First-principles data

| Formula | Symmetry | System | Method | Result |
|---|---|---|---|---|
| copper | Fm-3m, No. 225 | In impurity on the (111) surface, unreconstructed stepped (332) surface, 11.7 Å wide terraces, close-packed B steps with triangular microfacets, decorated with one In adatom every 7.6 Å along the edge | DFT-PBEsol | Δz above the unrelaxed step-edge atoms 0.15 Å; lateral offset from the unrelaxed step edge toward the lower terrace 2.28 Å; nearest In–Cu separation 2.66 Å |
| Ru | P63/mmc | adsorbed atomic O on the (0001) surface, unreconstructed, with the B step (close-packed, with a triangular microfacet), on the vicinal (01-19) surface with terraces 10.5 Å wide on average, between A and B steps in turn, one O per 8.1 Å of step, with O at the step, bonded to 1 Ru of the step's edge, 1 Ru of the terrace and 2 Ru of the step's foot | DFT-PBEsol | Δz above the unrelaxed step-edge atoms -0.65 Å; lateral offset from the unrelaxed step edge toward the lower terrace 1.76 Å; nearest O–Ru separation 2.04 Å |